When RbLi2(BH4)3 (space group P6222, No. 180) is calculated with r²SCAN, the d_NN(B–H) is 1.22 Å, the d_NN(Li–H) is 1.91 Å and the d_NN(Rb–H) is 2.87 Å.

When AlF3 (space group P4/mbm, No. 127) is calculated with r²SCAN, the d_NN(Al–F) is 1.78 Å.

When KFeS2 (space group C2/c, No. 15) is calculated with r²SCAN, the d_NN(Fe–S) is 2.23 Å and the d_NN(K–S) is 3.32 Å.

When SrAlO(BO3) (space group Pccn, No. 56) is calculated with r²SCAN, the d_NN(B–O) is 1.36 Å, the d_NN(Al–O) is 1.74 Å and the d_NN(Sr–O) is 2.45 Å.

We ran r²SCAN on Sr2BiSbO6 (space group C2/m, No. 12) and found that its d_NN(Sb–O) is 1.99 Å, its d_NN(Bi–O) is 2.32 Å and its d_NN(Sr–O) is 2.50 Å.

When Al(OH)2Cl·2H2O (space group C2/c, No. 15) is calculated with r2SCAN+rVV10, the d_NN(O–H) is 0.96 Å, the d_NN(Al–O) is 1.84 Å and the d_NN(H–Cl) is 2.18 Å.

We ran r2SCAN+U on Sr5Ti5O13 (space group P-1, No. 2) and found that its d_NN(Ti–O) is 1.85 Å and its d_NN(Sr–O) is 2.55 Å.

When Li3UO4 (space group I4/mmm, No. 139) is calculated with r2SCAN+U, the d_NN(U–O) is 2.01 Å and the d_NN(Li–O) is 2.09 Å.